Calculated properties

hybrid DFT (HSE06) predicts that Cd₂Zn₃Al (#166) has a volume of 18 Å³/atom.

HISS predicts that NaGaS₂ (#140) has a volume of 22 Å³/atom.

vdW-DF3-opt1 gives Ba₆ZrSe₆S₂ (#139) a volume of 35 Å³/atom.

MACE-MPA-0 (machine-learned potential) gives ZnTl₂SnAs₄ (#121) a volume of 29 Å³/atom.

hybrid DFT (HSE06) predicts that NaAgHgGeSSe₃ (#1) (under biaxial strain of +1% in the (010) plane) has a volume of 27 Å³/atom.

hybrid DFT (HSE06) gives TaNbRu (#42) a volume of 16 Å³/atom.

DFT (r2SCAN) gives Cd₄ZnSe₂Te₃ (#160) a volume of 31 Å³/atom.

DFT-LDA predicts that CaMgIn (#139) has a volume of 26 Å³/atom.

DFT (PBEsol) gives ScY₂Ga₂N₅ (#160) a volume of 14 Å³/atom.

DFT-LDA predicts that Y₃ZrO (#221) has a volume of 21 Å³/atom.

DFT (PBEsol) predicts that InAl4Sb5 (I-4m2) (-0.8% biaxial strain in the (001) plane) has a volume of 30 Å³/atom.

PET-OMAD-S (machine-learned potential) predicts that AlIn₃Ga₂As₂P₄ (#5) has a volume of 24 Å³/atom.

r²SCAN+D3(BJ) gives MgCdZn2O4 (R3m) a volume of 13 Å³/atom.

PBEsol+U gives Ti₆C (#65) a volume of 16 Å³/atom.

GFN1-xTB (tight binding) predicts that Ti₃RuCN₃ (#99) has a volume of 9 Å³/atom.

DFT (PBEsol) gives CsAgPdO₂ (#12) a volume of 17 Å³/atom.

DFT (PBEsol) gives Sc₄Zn₃CuSn₄ (#44) a volume of 19 Å³/atom.

optB88-vdW gives BiSbTe3 (P2/m) a volume of 36 Å³/atom.

hybrid DFT (HSE06) predicts that NaCO₃ (#167) has a volume of 13 Å³/atom.

EAM (force field) gives Ta₄AlW₅ (#123) (under biaxial strain of +0.5% in the (001) plane) a volume of 17 Å³/atom.

PBE0-1/3 predicts that Cu₂SiS₃ (#36) (under biaxial strain of -2% in the (001) plane) has a volume of 17 Å³/atom.

DFT-LDA gives Nb₆CN₅ (#162) a volume of 10 Å³/atom.

DFT (PBEsol) gives Sc₄InAl₃N₈ (#160) a volume of 10 Å³/atom.

DFT (PBEsol) gives Ba2PtCuN (P4/mmm) a volume of 24 Å³/atom.